Relaxed structures from a DFT study of SiHCl3 adsorbed on bare Pd(111)

They can include metastable forms and reference structures, such as a clean host or a free molecule. Learned potentials proposed many of the starting structures, and made any amorphous part.

A slab (Cl3HPd64Si), relaxed in r2SCAN+rVV10 with the first 32 atoms held:
69
Lattice="11.0037 0 0 -5.5019 9.5295 0 0 0 28" pbc="T T F"
Pd 0 1.589 5
Pd 2.751 1.589 5
Pd 5.503 1.589 5
Pd 8.254 1.589 5
Pd -1.375 3.971 5
Pd 1.375 3.971 5
Pd 4.127 3.971 5
Pd 6.878 3.971 5
Pd -2.751 6.354 5
Pd 0 6.354 5
Pd 2.751 6.354 5
Pd 5.503 6.354 5
Pd -4.127 8.736 5
Pd -1.375 8.736 5
Pd 1.375 8.736 5
Pd 4.127 8.736 5
Pd 1.375 0.794 7.246
Pd 4.127 0.794 7.246
Pd 6.878 0.794 7.246
Pd 9.629 0.794 7.246
Pd 0 3.177 7.246
Pd 2.751 3.177 7.246
Pd 5.503 3.177 7.246
Pd 8.254 3.177 7.246
Pd -1.375 5.559 7.246
Pd 1.375 5.559 7.246
Pd 4.127 5.559 7.246
Pd 6.878 5.559 7.246
Pd -2.751 7.942 7.246
Pd 0 7.942 7.246
Pd 2.751 7.942 7.246
Pd 5.503 7.942 7.246
Pd 2.756 0 9.498
Pd 1.379 2.38 9.483
Pd 4.123 2.383 9.491
Pd 6.868 2.378 9.475
Pd 9.627 2.378 9.472
Pd 0 4.77 9.481
Pd 2.75 4.764 9.476
Pd 5.502 4.777 9.495
Pd 8.253 4.761 9.466
Pd 1.376 7.142 9.485
Pd 4.14 7.136 9.511
Pd 6.875 7.148 9.477
Pd -1.368 7.158 9.489
Pd -0.009 9.523 9.507
Pd 2.747 9.521 9.475
Pd 5.502 9.527 9.48
Pd -0.008 1.593 11.738
Pd 8.257 1.578 11.729
Pd 6.886 3.945 11.719
Pd -1.369 3.958 11.727
Pd 1.373 3.973 11.733
Pd 4.12 3.978 11.73
Pd -2.738 6.323 11.71
Pd 2.74 6.352 11.74
Pd 1.379 8.721 11.747
Pd 4.108 8.747 11.737
Pd 2.72 1.618 11.78
Pd 5.532 1.592 11.764
Pd 0.009 6.345 11.768
Pd 5.494 6.348 11.82
Pd -4.159 8.751 11.751
Pd -1.392 8.709 11.857
H 4.152 0.856 12.557
Si -2.969 7.792 13.579
Cl 6.281 6.567 14.188
Cl -1.442 6.777 14.619
Cl -3.311 9.439 14.816

A slab (Cl3HPd64Si), relaxed in r2SCAN+rVV10 with the first 32 atoms held:
69
Lattice="11.0037 0 0 -5.5019 9.5295 0 0 0 28" pbc="T T F"
Pd 0 1.589 5
Pd 2.751 1.589 5
Pd 5.503 1.589 5
Pd 8.254 1.589 5
Pd -1.375 3.971 5
Pd 1.375 3.971 5
Pd 4.127 3.971 5
Pd 6.878 3.971 5
Pd -2.751 6.354 5
Pd 0 6.354 5
Pd 2.751 6.354 5
Pd 5.503 6.354 5
Pd -4.127 8.736 5
Pd -1.375 8.736 5
Pd 1.375 8.736 5
Pd 4.127 8.736 5
Pd 1.375 0.794 7.246
Pd 4.127 0.794 7.246
Pd 6.878 0.794 7.246
Pd 9.629 0.794 7.246
Pd 0 3.177 7.246
Pd 2.751 3.177 7.246
Pd 5.503 3.177 7.246
Pd 8.254 3.177 7.246
Pd -1.375 5.559 7.246
Pd 1.375 5.559 7.246
Pd 4.127 5.559 7.246
Pd 6.878 5.559 7.246
Pd -2.751 7.942 7.246
Pd 0 7.942 7.246
Pd 2.751 7.942 7.246
Pd 5.503 7.942 7.246
Pd -0.005 0.013 9.486
Pd 2.747 0 9.473
Pd 5.501 0 9.473
Pd 8.254 0.001 9.478
Pd -1.38 2.389 9.502
Pd 1.369 2.386 9.49
Pd 4.124 2.385 9.473
Pd 6.876 2.379 9.471
Pd -2.746 4.762 9.49
Pd -0.009 4.765 9.502
Pd 2.737 4.763 9.485
Pd 5.495 4.772 9.483
Pd -1.375 7.15 9.472
Pd 1.375 7.146 9.477
Pd 4.139 7.14 9.513
Pd 6.868 7.148 9.485
Pd 2.759 1.583 11.731
Pd 5.493 1.581 11.728
Pd 8.231 1.574 11.75
Pd 4.111 3.958 11.726
Pd 6.858 3.951 11.736
Pd -2.744 6.377 11.741
Pd 0.001 6.377 11.748
Pd 2.74 6.355 11.741
Pd -1.375 8.744 11.729
Pd 1.374 8.735 11.733
Pd 4.119 8.742 11.742
Pd -4.124 8.753 11.727
Pd -0.008 1.571 11.774
Pd 1.385 3.984 11.773
Pd 5.497 6.354 11.821
Pd -1.413 3.991 11.853
H 0.032 3.157 12.595
Si 8.057 4.87 13.585
Cl 6.207 5.929 14.212
Cl 7.831 3.105 14.697
Cl -1.543 5.937 14.719

A slab (Cl3HPd64Si), relaxed in r2SCAN+rVV10 with the first 32 atoms held:
69
Lattice="11.0037 0 0 -5.5019 9.5295 0 0 0 28" pbc="T T F"
Pd 0 1.589 5
Pd 2.751 1.589 5
Pd 5.503 1.589 5
Pd 8.254 1.589 5
Pd -1.375 3.971 5
Pd 1.375 3.971 5
Pd 4.127 3.971 5
Pd 6.878 3.971 5
Pd -2.751 6.354 5
Pd 0 6.354 5
Pd 2.751 6.354 5
Pd 5.503 6.354 5
Pd -4.127 8.736 5
Pd -1.375 8.736 5
Pd 1.375 8.736 5
Pd 4.127 8.736 5
Pd 1.375 0.794 7.246
Pd 4.127 0.794 7.246
Pd 6.878 0.794 7.246
Pd 9.629 0.794 7.246
Pd 0 3.177 7.246
Pd 2.751 3.177 7.246
Pd 5.503 3.177 7.246
Pd 8.254 3.177 7.246
Pd -1.375 5.559 7.246
Pd 1.375 5.559 7.246
Pd 4.127 5.559 7.246
Pd 6.878 5.559 7.246
Pd -2.751 7.942 7.246
Pd 0 7.942 7.246
Pd 2.751 7.942 7.246
Pd 5.503 7.942 7.246
Pd 5.506 0.002 9.493
Pd -1.371 2.389 9.479
Pd 1.379 2.377 9.468
Pd 4.132 2.394 9.497
Pd 6.882 2.381 9.476
Pd -0.005 4.777 9.488
Pd 2.76 4.766 9.475
Pd 5.492 4.751 9.509
Pd 8.254 4.76 9.487
Pd -4.119 7.138 9.474
Pd -1.363 7.14 9.505
Pd 1.374 7.147 9.497
Pd 4.13 7.145 9.481
Pd -5.497 9.525 9.471
Pd -2.738 9.523 9.475
Pd 2.75 9.527 9.481
Pd 0.009 1.572 11.724
Pd 2.754 1.564 11.725
Pd 5.514 1.6 11.737
Pd 8.267 1.588 11.729
Pd 1.377 3.943 11.703
Pd 6.899 3.968 11.739
Pd -2.743 6.343 11.746
Pd 5.53 6.363 11.732
Pd -4.117 8.727 11.731
Pd 4.143 8.737 11.731
Pd -1.371 3.963 11.769
Pd 4.14 3.97 11.825
Pd 2.789 6.365 11.754
Pd -1.397 8.742 11.769
Pd 1.411 8.764 11.778
Pd 0.029 6.331 11.854
H -0.025 8.005 12.561
Si 1.599 5.402 13.582
Cl 3.339 4.166 14.199
Cl 0.041 4.376 14.579
Cl 1.915 7.024 14.853

A slab (Cl3HPd64Si), relaxed in r2SCAN+rVV10 with the first 32 atoms held:
69
Lattice="11.0037 0 0 -5.5019 9.5295 0 0 0 28" pbc="T T F"
Pd 0 1.589 5
Pd 2.751 1.589 5
Pd 5.503 1.589 5
Pd 8.254 1.589 5
Pd -1.375 3.971 5
Pd 1.375 3.971 5
Pd 4.127 3.971 5
Pd 6.878 3.971 5
Pd -2.751 6.354 5
Pd 0 6.354 5
Pd 2.751 6.354 5
Pd 5.503 6.354 5
Pd -4.127 8.736 5
Pd -1.375 8.736 5
Pd 1.375 8.736 5
Pd 4.127 8.736 5
Pd 1.375 0.794 7.246
Pd 4.127 0.794 7.246
Pd 6.878 0.794 7.246
Pd 9.629 0.794 7.246
Pd 0 3.177 7.246
Pd 2.751 3.177 7.246
Pd 5.503 3.177 7.246
Pd 8.254 3.177 7.246
Pd -1.375 5.559 7.246
Pd 1.375 5.559 7.246
Pd 4.127 5.559 7.246
Pd 6.878 5.559 7.246
Pd -2.751 7.942 7.246
Pd 0 7.942 7.246
Pd 2.751 7.942 7.246
Pd 5.503 7.942 7.246
Pd 0 0.003 9.471
Pd 2.751 0.003 9.468
Pd 5.508 0.002 9.477
Pd 8.254 0.001 9.479
Pd -1.378 2.39 9.471
Pd 1.378 2.393 9.477
Pd 4.139 2.378 9.499
Pd 6.863 2.375 9.508
Pd -2.752 4.768 9.484
Pd 0.002 4.776 9.507
Pd 2.757 4.767 9.49
Pd 5.505 4.765 9.475
Pd -4.118 7.145 9.483
Pd -1.365 7.134 9.487
Pd 1.378 7.143 9.497
Pd 4.125 7.145 9.481
Pd 0.007 1.588 11.727
Pd 2.74 1.595 11.725
Pd 8.286 1.596 11.73
Pd -1.375 3.975 11.741
Pd 4.151 3.969 11.739
Pd 6.896 3.98 11.733
Pd 5.515 6.35 11.729
Pd -4.128 8.737 11.731
Pd -1.403 8.742 11.71
Pd 4.144 8.736 11.731
Pd 5.514 1.597 11.823
Pd 1.384 3.945 11.765
Pd -2.752 6.353 11.77
Pd 2.802 6.357 11.781
Pd 1.409 8.753 11.752
Pd -0.004 6.383 11.853
H 1.407 5.509 12.563
Si -0.017 8.201 13.581
Cl 5.278 0.795 14.195
Cl -1.665 7.368 14.603
Cl 1.571 7.675 14.826

A slab (Cl3HPd64Si), relaxed in rev-vdW-DF2 with the first 32 atoms held:
69
Lattice="11.0752 0 0 -5.5376 9.5914 0 0 0 28.182" pbc="T T F"
Pd 0 1.599 5.033
Pd 2.769 1.599 5.033
Pd 5.539 1.599 5.033
Pd 8.308 1.599 5.033
Pd -1.384 3.997 5.033
Pd 1.384 3.997 5.033
Pd 4.154 3.997 5.033
Pd 6.923 3.997 5.033
Pd -2.769 6.395 5.033
Pd 0 6.395 5.033
Pd 2.769 6.395 5.033
Pd 5.539 6.395 5.033
Pd -4.154 8.793 5.033
Pd -1.384 8.793 5.033
Pd 1.384 8.793 5.033
Pd 4.154 8.793 5.033
Pd 1.384 0.799 7.293
Pd 4.154 0.799 7.293
Pd 6.923 0.799 7.293
Pd 9.692 0.799 7.293
Pd 0 3.198 7.293
Pd 2.769 3.198 7.293
Pd 5.539 3.198 7.293
Pd 8.308 3.198 7.293
Pd -1.384 5.595 7.293
Pd 1.384 5.595 7.293
Pd 4.154 5.595 7.293
Pd 6.923 5.595 7.293
Pd -2.769 7.994 7.293
Pd 0 7.994 7.293
Pd 2.769 7.994 7.293
Pd 5.539 7.994 7.293
Pd -0.001 0.001 9.539
Pd 2.77 0 9.542
Pd 5.532 -0.001 9.541
Pd 8.305 0.001 9.538
Pd -1.386 2.4 9.538
Pd 1.381 2.399 9.537
Pd 4.151 2.4 9.538
Pd 6.923 2.398 9.536
Pd -2.77 4.801 9.541
Pd -0.002 4.802 9.542
Pd 2.767 4.797 9.539
Pd 5.535 4.797 9.539
Pd -4.152 7.193 9.542
Pd 1.378 7.193 9.541
Pd 4.151 7.197 9.537
Pd -1.387 7.195 9.558
Pd 0.003 1.597 11.812
Pd 2.768 1.605 11.804
Pd 5.545 1.606 11.803
Pd 8.311 1.596 11.81
Pd -1.382 3.985 11.802
Pd 1.392 3.989 11.805
Pd 4.156 3.995 11.81
Pd 6.92 3.987 11.803
Pd -2.778 6.386 11.829
Pd 0.014 6.387 11.831
Pd 2.78 6.392 11.804
Pd 5.532 6.392 11.804
Pd -4.157 8.795 11.803
Pd -1.381 8.805 11.829
Pd 1.396 8.796 11.802
Pd 4.157 8.791 11.812
Cl -3.053 6.222 14.728
Cl 0.301 6.221 14.724
Cl -1.376 9.126 14.727
Si -1.376 7.189 15.401
H -1.374 7.189 16.877

A slab (Cl3HPd64Si), relaxed in vdW-DF2 with the first 32 atoms held:
69
Lattice="11.5682 0 0 -5.7841 10.0183 0 0 0 29.4364" pbc="T T F"
Pd 0 1.671 5.257
Pd 2.892 1.671 5.257
Pd 5.785 1.671 5.257
Pd 8.677 1.671 5.257
Pd -1.446 4.175 5.257
Pd 1.445 4.175 5.257
Pd 4.339 4.175 5.257
Pd 7.231 4.175 5.257
Pd -2.892 6.68 5.257
Pd 0 6.68 5.257
Pd 2.892 6.68 5.257
Pd 5.785 6.68 5.257
Pd -4.339 9.184 5.257
Pd -1.446 9.184 5.257
Pd 1.445 9.184 5.257
Pd 4.339 9.184 5.257
Pd 1.445 0.835 7.618
Pd 4.339 0.835 7.618
Pd 7.231 0.835 7.618
Pd 10.123 0.835 7.618
Pd 0 3.34 7.618
Pd 2.892 3.34 7.618
Pd 5.785 3.34 7.618
Pd 8.677 3.34 7.618
Pd -1.446 5.844 7.618
Pd 1.445 5.844 7.618
Pd 4.339 5.844 7.618
Pd 7.231 5.844 7.618
Pd -2.892 8.349 7.618
Pd 0 8.349 7.618
Pd 2.892 8.349 7.618
Pd 5.785 8.349 7.618
Pd -0.001 0.001 9.962
Pd 2.893 0 9.962
Pd 5.782 0 9.962
Pd 8.676 0.001 9.962
Pd -1.446 2.505 9.962
Pd 1.444 2.505 9.961
Pd 4.337 2.506 9.962
Pd 7.231 2.505 9.96
Pd -2.892 5.012 9.962
Pd -0.001 5.012 9.962
Pd 2.891 5.01 9.962
Pd 5.783 5.01 9.962
Pd -4.337 7.514 9.962
Pd -1.446 7.515 9.97
Pd 1.444 7.514 9.962
Pd 4.337 7.516 9.96
Pd 0.007 1.666 12.334
Pd 2.897 1.671 12.329
Pd 5.794 1.672 12.328
Pd 8.685 1.665 12.333
Pd -1.438 4.164 12.326
Pd 1.457 4.166 12.329
Pd 4.346 4.171 12.334
Pd 7.234 4.165 12.328
Pd -2.893 6.67 12.335
Pd 0.015 6.671 12.336
Pd 2.905 6.675 12.329
Pd 5.786 6.675 12.329
Pd -4.336 9.183 12.327
Pd -1.439 9.19 12.335
Pd 1.46 9.183 12.326
Pd 4.346 9.18 12.334
Cl -3.116 6.522 15.618
Cl 0.265 6.523 15.615
Cl -1.425 9.451 15.617
Si -1.425 7.499 16.3
H -1.424 7.499 17.763

A slab (Cl3HPd64Si), relaxed in rev-vdW-DF2 with the first 32 atoms held:
69
Lattice="11.0752 0 0 -5.5376 9.5914 0 0 0 28.182" pbc="T T F"
Pd 0 1.599 5.033
Pd 2.769 1.599 5.033
Pd 5.539 1.599 5.033
Pd 8.308 1.599 5.033
Pd -1.384 3.997 5.033
Pd 1.384 3.997 5.033
Pd 4.154 3.997 5.033
Pd 6.923 3.997 5.033
Pd -2.769 6.395 5.033
Pd 0 6.395 5.033
Pd 2.769 6.395 5.033
Pd 5.539 6.395 5.033
Pd -4.154 8.793 5.033
Pd -1.384 8.793 5.033
Pd 1.384 8.793 5.033
Pd 4.154 8.793 5.033
Pd 1.384 0.799 7.293
Pd 4.154 0.799 7.293
Pd 6.923 0.799 7.293
Pd 9.692 0.799 7.293
Pd 0 3.198 7.293
Pd 2.769 3.198 7.293
Pd 5.539 3.198 7.293
Pd 8.308 3.198 7.293
Pd -1.384 5.595 7.293
Pd 1.384 5.595 7.293
Pd 4.154 5.595 7.293
Pd 6.923 5.595 7.293
Pd -2.769 7.994 7.293
Pd 0 7.994 7.293
Pd 2.769 7.994 7.293
Pd 5.539 7.994 7.293
Pd 2.765 0.002 9.54
Pd 5.534 0.006 9.53
Pd 8.316 0.004 9.542
Pd -1.383 2.413 9.541
Pd 1.382 2.401 9.537
Pd 4.153 2.402 9.535
Pd 6.924 2.401 9.533
Pd 2.772 4.796 9.529
Pd 5.539 4.802 9.534
Pd -4.143 7.194 9.545
Pd 1.379 7.195 9.548
Pd 4.159 7.202 9.542
Pd -2.762 4.805 9.552
Pd 0.006 4.806 9.561
Pd -1.377 7.199 9.563
Pd 5.522 9.586 9.574
Pd 0.013 1.615 11.805
Pd 2.776 1.606 11.808
Pd 5.541 1.613 11.802
Pd 8.311 1.619 11.793
Pd -1.369 3.984 11.843
Pd 1.413 3.986 11.818
Pd 4.164 3.998 11.803
Pd 6.915 4 11.803
Pd -2.78 6.422 11.849
Pd 2.786 6.375 11.811
Pd 5.552 6.393 11.803
Pd -4.139 8.801 11.818
Pd -1.386 8.825 11.823
Pd 1.374 8.822 11.804
Pd 0.034 6.418 11.918
Pd 4.162 8.799 11.895
H -1.424 5.577 12.671
Si 1.567 7.31 13.669
Cl 3.436 8.382 14.287
Cl 1.791 5.56 14.825
Cl 0.162 8.407 14.802

A slab (Cl3HPd64Si), relaxed in vdW-DF2 with the first 32 atoms held:
69
Lattice="11.5682 0 0 -5.7841 10.0183 0 0 0 29.4364" pbc="T T F"
Pd 0 1.671 5.257
Pd 2.892 1.671 5.257
Pd 5.785 1.671 5.257
Pd 8.677 1.671 5.257
Pd -1.446 4.175 5.257
Pd 1.445 4.175 5.257
Pd 4.339 4.175 5.257
Pd 7.231 4.175 5.257
Pd -2.892 6.68 5.257
Pd 0 6.68 5.257
Pd 2.892 6.68 5.257
Pd 5.785 6.68 5.257
Pd -4.339 9.184 5.257
Pd -1.446 9.184 5.257
Pd 1.445 9.184 5.257
Pd 4.339 9.184 5.257
Pd 1.445 0.835 7.618
Pd 4.339 0.835 7.618
Pd 7.231 0.835 7.618
Pd 10.123 0.835 7.618
Pd 0 3.34 7.618
Pd 2.892 3.34 7.618
Pd 5.785 3.34 7.618
Pd 8.677 3.34 7.618
Pd -1.446 5.844 7.618
Pd 1.445 5.844 7.618
Pd 4.339 5.844 7.618
Pd 7.231 5.844 7.618
Pd -2.892 8.349 7.618
Pd 0 8.349 7.618
Pd 2.892 8.349 7.618
Pd 5.785 8.349 7.618
Pd 2.898 0.004 9.955
Pd -1.447 2.51 9.958
Pd 1.45 2.511 9.953
Pd 4.343 2.51 9.958
Pd 7.231 2.505 9.952
Pd -2.89 5.013 9.972
Pd 0 5.012 9.97
Pd 2.894 5.03 9.972
Pd 5.783 5.014 9.953
Pd -4.336 7.514 9.962
Pd -1.448 7.515 9.973
Pd 1.444 7.517 9.987
Pd 4.335 7.518 9.976
Pd 0.017 10.011 9.973
Pd 2.893 10.013 9.977
Pd 5.777 10.017 9.965
Pd 0.021 1.685 12.316
Pd 2.909 1.675 12.327
Pd 5.795 1.663 12.324
Pd 8.673 1.683 12.313
Pd 1.473 4.154 12.327
Pd 4.338 4.181 12.322
Pd 7.206 4.166 12.322
Pd 5.791 6.667 12.324
Pd -4.319 9.192 12.325
Pd -1.456 9.21 12.33
Pd -1.44 4.135 12.365
Pd -2.93 6.699 12.374
Pd -0.001 6.676 12.382
Pd 2.874 6.687 12.422
Pd 1.444 9.164 12.423
Pd 4.394 9.209 12.353
H -1.49 5.829 13.073
Si 2.164 7.916 14.426
Cl 3.947 8.95 15.104
Cl 2.248 6.077 15.514
Cl 0.609 8.921 15.495
